According to r²SCAN, Ca5Ag [P4/mmm, No. 123] has a formation energy of -0.1 eV per atom.